Simulation summary

compound, symmetry, functional, remark, enthalpy of mixing ΔH_mix from the P-4m2 end members NbZrO4 and NbSnO4 [meV atom⁻¹]
Nb2ZrSnO8, I-42m, MACE-MPA-0 (machine-learned potential), doubtful: the cell and its end members may not have kept one structure, -18.42